Simulation summary

r2SCAN+U gives Sr2FeTaO6(10-1) surface (P21/c) (top layer a half-occupied layer of O, then a half-occupied layer of O and O) a local magnetic moment of the topmost Fe atoms of 3.71 Bohr magnetons.

DFT (r2SCAN) predicts that the (31-1) surface of Ni5Pt2 (C2/m) (ending in Ni5Pt2 over Ni5Pt2) has a local magnetic moment of the topmost Pt atoms of 0.32 Bohr magnetons and a local magnetic moment of the topmost Ni atoms of 0.96 Bohr magnetons.